We ran HSE06 on r2SCAN geometries on an H atom (neighbours Ga at 1.56 Å (which has 4 O); nearest O at 2.42 and 2.55 Å) at interstitial H (charge -1; as H on metal; nearest metals Ga at 1.6 Å, In at 2.5 Å, Ga at 2.7 Å, Ga at 2.8 Å and In at 3.5 Å) in non-crystalline In-Ga oxide of metal composition In:Ga = 1:2 (remark: such values missed their lab check, which had only other elements; a learned potential made the glass; usually not the lowest form at this charge; includes a lasting rearrangement of the glass) and found that its nuclear quadrupole coupling constant C_Q of ²H is 0.083 MHz and its quadrupolar asymmetry parameter η_Q is 0.07.

When an H atom (of a hydroxyl; nearest O at 1.060 and 1.42 Å; its O has Zn at 1.89 Å (which has 4 O), Zn at 1.94 Å (4 O), Zn at 2.05 Å (4 O)) at interstitial H (charge +1; as a hydroxyl; nearest metals Zn at 2.4 Å, Zn at 2.4 Å, Zn at 2.5 Å, Zn at 2.6 Å and In at 2.6 Å) in non-crystalline In-Zn oxide of metal composition In:Zn = 1:2 is calculated with HSE06 on r2SCAN geometries (remark: such values missed their lab check, which had only other elements; a learned potential made the glass), the nuclear quadrupole coupling constant C_Q of ²H is 0.090 MHz and the quadrupolar asymmetry parameter η_Q is 0.08.

When an H atom (neighbours In at 1.80 Å (which has 5 O); nearest O at 2.58 and 2.70 Å; H at 1.87 Å) at two interstitial H from a split H2 (charge 0; as one H on metal and a hydroxyl; the metals nearest to either H are In at 1.8 Å, Ga at 2.3 Å, In at 2.7 Å, In at 2.7 Å and In at 2.8 Å) in non-crystalline In-Ga oxide of metal composition In:Ga = 1:1 is calculated with LAK on r2SCAN geometries (remark: such values missed their lab check, which had only other elements; a learned potential made the glass), the nuclear quadrupole coupling constant C_Q of ²H is 0.045 MHz and the quadrupolar asymmetry parameter η_Q is 0.11.

We ran LAK on r2SCAN geometries on an H atom (neighbours Zn at 1.65 Å (which has 3 O), Zn at 1.68 Å (3 O); nearest O at 2.76 and 2.85 Å) at an O vacancy holding one H (charge +1; as H on metal; the missing O was bonded to 1 In, 1 Ga and 2 Zn; nearest metals Zn at 1.9 Å, Zn at 2.0 Å, Ga at 2.4 Å, In at 2.4 Å and Zn at 2.9 Å) in amorphous oxide with a metal composition of In:Ga:Zn = 1:3:6 (remark: such values missed their lab check, which had only other elements; a learned potential made the glass) and found that its nuclear quadrupole coupling constant C_Q of ²H is 0.088 MHz and its quadrupolar asymmetry parameter η_Q is 0.09.

We ran LAK on r2SCAN geometries on an H atom (of a hydroxyl; nearest O at 0.994 and 1.71 Å; its O has In at 2.11 Å (which has 5 O), In at 2.28 Å (6 O)) at interstitial H (charge +1; as a hydroxyl; nearest metals Zn at 2.5 Å, In at 2.6 Å, In at 2.6 Å, Zn at 2.7 Å and In at 2.8 Å) in amorphous In-Zn oxide (In:Zn = 2:1) (remark: such values missed their lab check, which had only other elements; a learned potential made the glass) and found that its nuclear quadrupole coupling constant C_Q of ²H is 0.202 MHz and its quadrupolar asymmetry parameter η_Q is 0.06.

We ran LAK on r2SCAN geometries on an H atom (neighbours Zn at 1.59 Å (which has 3 O), Zn at 1.65 Å (3 O); nearest O at 2.64 and 2.68 Å) at an O vacancy holding one H (charge -1; as H on metal; the missing O was bonded to 1 Ga and 3 Zn; nearest metals Ga at 1.7 Å, Zn at 1.9 Å, Zn at 2.1 Å, Zn at 2.3 Å and Ga at 3.5 Å) in amorphous Ga-Zn oxide (Ga:Zn = 1:2) (remark: such values missed their lab check, which had only other elements; a learned potential made the glass; metals trap two of the electrons, and in HSE06 such forms are almost never as stable as charge +1) and found that its nuclear quadrupole coupling constant C_Q of ²H is 0.074 MHz and its quadrupolar asymmetry parameter η_Q is 0.46.

We ran LAK on r2SCAN geometries on an H atom (neighbours Zn at 1.86 Å (which has 4 O), In at 1.91 Å (5 O), Zn at 2.17 Å (4 O); nearest O at 2.52 and 2.57 Å) at interstitial H (charge -1; as H on metal; nearest metals Zn at 1.9 Å, In at 1.9 Å, Zn at 2.2 Å, Zn at 2.5 Å and Zn at 3.2 Å) in amorphous oxide with a metal composition of In:Ga:Zn = 1:1:4 (remark: such values missed their lab check, which had only other elements; a learned potential made the glass; usually not the lowest form at this charge; includes a lasting rearrangement of the glass) and found that its nuclear quadrupole coupling constant C_Q of ²H is -0.031 MHz and its quadrupolar asymmetry parameter η_Q is 0.79.

We ran LAK on r2SCAN geometries on an H atom (of a hydroxyl; nearest O at 0.984 and 1.76 Å; its O has Zn at 1.97 Å (which has 4 O), Zn at 2.06 Å (4 O), Ga at 2.10 Å (5 O)) at interstitial H (charge +1; as a hydroxyl; nearest metals Zn at 2.3 Å, Zn at 2.5 Å, Ga at 2.7 Å, Ga at 3.0 Å and In at 3.0 Å) in amorphous InGaZnO4 (cooled at 270 K/ps) (remark: such values missed their lab check, which had only other elements; a learned potential made the glass) and found that its nuclear quadrupole coupling constant C_Q of ²H is 0.235 MHz and its quadrupolar asymmetry parameter η_Q is 0.06.

We ran DFT-r2SCAN on an H atom (neighbours In at 1.83 Å (which has 5 O), Ga at 1.84 Å (4 O); nearest O at 2.32 and 2.53 Å) at an O vacancy holding two H (charge 0; as two H on metals; the missing O was bonded to 1 In, 1 Ga and 2 Zn; nearest metals Zn at 1.9 Å, Zn at 2.0 Å, In at 2.2 Å, Ga at 2.3 Å and Ga at 3.6 Å) in amorphous oxide with a metal composition of In:Ga:Zn = 1:4:1 (remark: such values missed their lab check, which had only other elements; a learned potential made the glass; includes a lasting rearrangement of the glass) and found that its nuclear quadrupole coupling constant C_Q of ²H is 0.068 MHz and its quadrupolar asymmetry parameter η_Q is 0.09.

When an H atom (neighbours Ga at 1.67 Å (which has 4 O), In at 2.05 Å (5 O); nearest O at 2.52 and 2.63 Å) at an O vacancy holding one H (charge +1; as H on metal; the missing O was bonded to 1 In, 1 Ga and 1 Zn; nearest metals Ga at 1.7 Å, In at 2.0 Å, Zn at 3.2 Å, Ga at 3.2 Å and In at 3.7 Å) in amorphous oxide with a metal composition of In:Ga:Zn = 3:2:1 is calculated with HSE06 on r2SCAN geometries (remark: such values missed their lab check, which had only other elements; a learned potential made the glass; includes a lasting rearrangement of the glass), the nuclear quadrupole coupling constant C_Q of ²H is 0.056 MHz and the quadrupolar asymmetry parameter η_Q is 0.40.

When an H atom (neighbours In at 1.83 Å (which has 4 O), In at 2.09 Å (4 O); nearest O at 2.42 and 2.53 Å) at an O vacancy holding one H (charge +1; as H on metal; the missing O was bonded to 3 In and 1 Zn; nearest metals In at 2.1 Å, In at 2.2 Å, Zn at 2.2 Å, In at 2.4 Å and Ga at 2.9 Å) in amorphous In-Ga-Zn oxide (In:Ga:Zn = 3:1:1) is calculated with HSE06 on r2SCAN geometries (remark: such values missed their lab check, which had only other elements; a learned potential made the glass), the nuclear quadrupole coupling constant C_Q of ²H is 0.041 MHz and the quadrupolar asymmetry parameter η_Q is 0.42.

We ran DFT-r2SCAN on an H atom (neighbours Ga at 1.53 Å (which has 3 O); nearest O at 2.23 and 2.66 Å) at interstitial H (charge -1; as H on metal; nearest metals Ga at 1.5 Å, Ga at 2.6 Å, Ga at 2.6 Å, Ga at 2.7 Å and Ga at 3.4 Å) in Ga2O3 with an amorphous structure (remark: such values missed their lab check, which had only other elements; a learned potential made the glass; usually not the lowest form at this charge) and found that its nuclear quadrupole coupling constant C_Q of ²H is 0.085 MHz and its quadrupolar asymmetry parameter η_Q is 0.02.